DFT results

Mo5Ta3 (R3m, no. 160), neutral Ta-on-Mo antisite defect (TaMo) (site 1 of 5), 32-site supercell | r2SCAN+SOC | DOS within ~0.4 eV of E_F 0.584 states/eV per atom
InCuSbS4 (Imma, no. 74) | BEEF-vdW | DOS within ~0.4 eV of E_F 0.334 states/eV per atom
AlZnMg6 (P-6m2, no. 187), Hg on the Al site (HgAl), substitution level 1/6 | DFT-LDA | DOS within ~0.4 eV of E_F 0.342 states/eV per atom
BiNiTe (Pmn2_1, no. 31) | DFT (PBEsol) | DOS within ~0.4 eV of E_F 0.524 states/eV per atom
C40 TaSi2 (P6_422, no. 181) | SCAN | DOS within ~0.4 eV of E_F 0.283 states/eV per atom
Gd2Ir2O7 (Fd-3m) | HSE06 hybrid DFT | DOS within ~0.4 eV of E_F 0.132 states/eV per atom | spin polarization ratio near the Fermi energy -97.88 % | largest atomic spin magnetic moment 6.917 Bohr magnetons
GaNiSc2 (P4/mmm, no. 123), neutral Ni-on-Ga antisite defect (NiGa), 32-site supercell | r2SCAN meta-GGA | DOS within ~0.4 eV of E_F 0.599 states/eV per atom
Al3Cu2 (P-3m1, no. 164), As on the Cu site (AsCu), substitution level 1/12 | r2SCAN+SOC | DOS within ~0.4 eV of E_F 0.252 states/eV per atom
Ir4NbLa2Ge3 (P-4m2, no. 115), neutral Ge vacancy (VGe) (4-fold site), 30-site supercell | BLYP | DOS within ~0.4 eV of E_F 0.647 states/eV per atom
Nb3Au2 (I4/mmm), Ru substituting for Nb (next to 2 Au and 12 Nb), 1 in 15 | DFT (PBEsol) | DOS within ~0.4 eV of E_F 0.637 states/eV per atom
CrB4 (Immm, no. 71) | DFT (PBEsol) | DOS within ~0.4 eV of E_F 0.131 states/eV per atom | Hill shear modulus 268.9 GPa | Young's modulus (Voigt–Reuss–Hill average) 617.0 GPa | ν (Hill average) 0.147 | longitudinal wave velocity of the polycrystalline aggregate 12.23 km s⁻¹ | transverse elastic wave velocity in the polycrystal 7.866 km s⁻¹
AgNi4La2Ge3 (C222, no. 21), As on the Ge site (AsGe) (4-fold site), substitution level 1/9 | r2SCAN meta-GGA | DOS within ~0.4 eV of E_F 0.646 states/eV per atom
Zr2Al4C5 (R-3m, no. 166), F on the C site (FC) (next to 3 Al and 3 Zr), substitution level 1/20 | HSE06 hybrid DFT | DOS within ~0.4 eV of E_F 0.091 states/eV per atom
Pd6Ca2Sb (C2/m, no. 12) | rMS-RPBEl | DOS within ~0.4 eV of E_F 0.457 states/eV per atom
MnCo2CuN (P2/m) | BEEF-vdW | DOS within ~0.4 eV of E_F 0.910 states/eV per atom | spin polarization ratio near the Fermi energy -28.14 % | largest atomic spin magnetic moment 3.128 Bohr magnetons
Ag3CrS4 (I-42m, no. 121), As on the S site (AsS), substitution level 1/16 | DFT (PBEsol) | DOS within ~0.4 eV of E_F 0.385 states/eV per atom | spin polarization ratio near the Fermi energy 48.46 % | total spin moment per cell 3.207 Bohr magnetons | largest atomic spin magnetic moment 1.183 Bohr magnetons
MnTaTi2 (P4/mmm, no. 123) | BEEF-vdW | DOS within ~0.4 eV of E_F 1.111 states/eV per atom
Ru7B3 (P63mc), N substituting for B, 1 in 12 | r2SCAN meta-GGA | DOS within ~0.4 eV of E_F 0.819 states/eV per atom
TiWSiC3 (P3m1, no. 156), N on the C site (NC) (next to 1 Ti and 3 W), substitution level 1/12 | HSE06 hybrid DFT | DOS within ~0.4 eV of E_F 0.162 states/eV per atom
Ti2WMoSe8 (Imm2) | r2SCAN+rVV10 | DOS within ~0.4 eV of E_F 0.267 states/eV per atom
Sc7P3 (P6_3mc, no. 186), W on the Sc site (WSc) (site 1 of 3), substitution level 1/28 | vdW-DF2 | DOS within ~0.4 eV of E_F 0.970 states/eV per atom
Hf5C3Sn2 (P-1, no. 2), neutral Sn-on-Hf antisite defect (SnHf) (site 2 of 3), 30-site supercell | OFR2 | DOS within ~0.4 eV of E_F 0.309 states/eV per atom
Zr2NiAl8 (P4/mmm), neutral Al vacancy (site 3 of 3), 44-atom cell | DFT (PBEsol) | DOS within ~0.4 eV of E_F 0.375 states/eV per atom
1T-NbS2, Mg on the Nb site (MgNb), Mg doping level: 25% | rVV10 | DOS within ~0.4 eV of E_F 0.319 states/eV per atom
Co7Zr4Ge6 (Im-3m, no. 229) | r2SCAN+rVV10 | DOS within ~0.4 eV of E_F 0.527 states/eV per atom
Mg6SiGe3 (Amm2) | DFT-LDA | DOS within ~0.4 eV of E_F 0.288 states/eV per atom
Pt5S5Se3Te2 (P3m1, no. 156), neutral Pt-on-Se antisite defect (PtSe) (site 2 of 3), 45-site supercell | HSE06+D3(BJ) | DOS within ~0.4 eV of E_F 0.210 states/eV per atom
GeSi3C3Sn (P3m1, no. 156), neutral C vacancy (VC) (site 2 of 6), 48-site supercell | r2SCAN+SOC | DOS within ~0.4 eV of E_F 0.117 states/eV per atom
Ba2Ga3Sn (Pmm2), neutral Ba vacancy (next to 10 Ga and 2 Sn), 24-atom cell | OFR2 | DOS within ~0.4 eV of E_F 0.434 states/eV per atom
AlCuPt2 (P4/mmm, no. 123), As on the Al site (AsAl), substitution level 1/8 | r2SCAN+rVV10 | DOS within ~0.4 eV of E_F 0.238 states/eV per atom
Al5PtCo2Ir2 (P-1, no. 2), Pb on the Al site (PbAl) (next to 6 Al, 3 Co, 4 Ir and 1 Pt), substitution level 1/15 | DFT-LDA | DOS within ~0.4 eV of E_F 0.374 states/eV per atom
Zr4PtSi (P4/mcc), neutral Pt interstitial, 24-atom cell | DFT (PBEsol) | DOS within ~0.4 eV of E_F 0.911 states/eV per atom